Calculated properties

Task: estimate the r2SCAN result for a Rh3Zn2Al(0 1 0) slab (Cmmm, No. 65) (film thickness 12.6 Å).
Answer: mean distance to the nearest neighbour 2.556 Å, distance between the film's outermost nuclei 10.66 Å and shortest distance between two atoms 2.544 Å